[LAK] Hg6S2SeTe3 (P3m1), in the unit cell of Cd6S2SeTe3: calculated band gap = 0.00 eV
[r2SCAN meta-GGA] Ag6In2BiSb (P-6m2): density of states within about 0.2 eV of the Fermi level = 0.365 states/eV per atom